Calculated properties

Na2HgSiSSe3 (Cm)
functional: PBEsol
remark: doubtful
harmonic average of the effective mass of holes over crystal directions: 0.883 m_e

Pd$_8$Se$_7$S (P1)
functional: PBEsol
V/N: 19.1 Å3/atom

Nb$_4$Al$_2$CN (P$\bar{3}$1m)
functional: r2SCAN
V/N: 14.3 Å3/atom

Ce2Li2O2TeS (Imma)
functional: HSE06
theoretical band gap E$_g$: 2.35 eV